Computed values

| Compound | Symmetry | Functional | Result |
|---|---|---|---|
| protoamphibole Mg7Si8O22F2 | - | r2SCAN meta-GGA | E_g (r2SCAN, no SOC) 5.81 eV |
| CsLiPaSe3 | Cmcm | r2SCAN+rVV10 | absolute value of the nuclear quadrupole coupling constant of lithium 0.047 MHz; frequency of the uppermost Li NQR line 0.027 MHz |
| monoclinic Na2Sc2ZrSe6 | C2/m, No. 12 | r2SCAN+rVV10 | energy offset between the first and second valence bands 0.00 eV |
| monoclinic Ca2GdOsO6 | C2/m, No. 12 | r2SCAN meta-GGA | m_e* at 2° from the (100) plane normal 0.67 mₑ; m_e* along b 1.1 mₑ; electron m* at 2° relative to the c axis 1.1 mₑ |
| orthorhombic Fe3Pd4Au | Pmma, No. 51 | r2SCAN meta-GGA | volume per atom 14.4 Å3/atom |
| La3ZnSn | C2/m | r2SCAN meta-GGA | shortest Zn–Zn bond length 2.89 Å; shortest La–Zn bond length 3.06 Å; shortest La–La bond length 3.17 Å; shortest La–Sn bond length 3.22 Å |
| CaIr3Ge7 | R-3c | r2SCAN meta-GGA | mean imaginary dielectric constant ε₂ due to interband transitions at wavelengths of 800 to 2500 nm 18 |
| Na3Pb2NbS6 | C2/m | r2SCAN meta-GGA | hole mass along the a-axis 0.19 mₑ; b-axis hole mass m_h,b 0.24 mₑ; effective hole mass along the ab-plane normal 3.0 mₑ |
| tetragonal Ni4Cu5 | I4/mmm, No. 139 | r2SCAN meta-GGA | mean net atomic charge of Ni from Bader analysis -0.03 e; mean net atomic charge of Cu from Bader analysis 0.02 e |
| orthorhombic K3EuSi3O8(OH)2 | Pnma, No. 62 | r2SCAN meta-GGA | on-site magnetic moment m_Eu 5.91 μ_B |
| rhombohedral Sr3MgAl8 | R3m, No. 160 | r2SCAN meta-GGA | G-modulus 23.2 GPa; modulus of elasticity 61.0 GPa; Poisson's ratio σ 0.31; crystallographic density D_x 3.11 g/cm^3; bulk modulus of elasticity 54.2 GPa; universal anisotropy index A^U 0.56 |
| monoclinic Li2Sc2ZrSe6 | C2/m, No. 12 | r2SCAN meta-GGA | Li-site V_zz -0.01 ×10²¹ V/m²; η_Q(Li) 0.77; absolute value of the nuclear quadrupole coupling constant of lithium 0.0097 MHz; frequency of the uppermost Li NQR line 0.0053 MHz; Sc-site V_zz 0.63 ×10²¹ V/m²; η_Q(Sc) 0.75 |